{"formula": "Sc2N", "sg": "I4/m", "xc": "r²SCAN", "mean atomic volume [A^3/atom]": 17}